Calculated properties

[r²SCAN ΔSCF on r²SCAN+rVV10 geometries] Ir(111), with a quarter layer of O in fcc hollows (2×2), O atom (in C3CoNO4; bonded to C; O-C 1.17 Å) of reacted Co(CO)3(NO) (split into C2CoNO3 (on Ir) and CO (on Ir and O)), coverage 0.98 per nm² (remark: not checked against measurements; other products may be lower): core-level O 1s binding-energy shift (relative to O bonded to C in gaseous Co(CO)3(NO), after adding the adsorbate-free surface's work function) = -3.37 eV, initial-state part of the O 1s shift (relative to O bonded to C in gaseous Co(CO)3(NO), after adding the adsorbate-free surface's work function) = -0.48 eV, final-state (screening) part of the O 1s shift (relative to O bonded to C in gaseous Co(CO)3(NO), after adding the adsorbate-free surface's work function) = -2.89 eV
[HSE06 ΔSCF on r²SCAN geometries] amorphous Ga-Zn-O with Ga:Zn = 2:1, O atom (of a hydroxyl; neighbours Ga at 1.90 Å (which has 4 O), Zn at 2.11 Å (5 O), Zn at 2.14 Å (5 O); H at 1.000 Å; 1.0 Å from the defect) at interstitial H (charge +1; as a hydroxyl; nearest metals Ga at 2.3 Å, Zn at 2.4 Å, Ga at 2.5 Å, Ga at 2.5 Å and Zn at 2.6 Å) (remark: a learned potential made the glass; without the cell's charged background, about 0.2 eV higher per unit of positive charge): core-level O 1s binding-energy shift (relative to its element's mean in the defect-free film) = 0.71 eV
[PBEsol ΔSCF on HSE06 geometries] all-amorphous Al2O3-on-InGaZnO4 stack, O atom (bonded to 4 Al at 1.75 to 2.23 Å; 2.5 Å from the defect's centre; 3.3 Å into the amorphous Al2O3 from the interface) at interstitial O (charge -2; 1.8 Å into the amorphous Al2O3 from the interface) in a stack (remark: atoms' shifts narrowly missed their lab check; one small model of the interface; includes a wider rearrangement of the stack; atoms move off their sites): core-level O 1s binding-energy shift (relative to the mean line inside the amorphous Al2O3 without the defect) = -0.49 eV, initial-state part of the O 1s shift (relative to the mean line inside the amorphous Al2O3 without the defect) = -0.40 eV, final-state (screening) part of the O 1s shift (relative to the mean line inside the amorphous Al2O3 without the defect) = -0.09 eV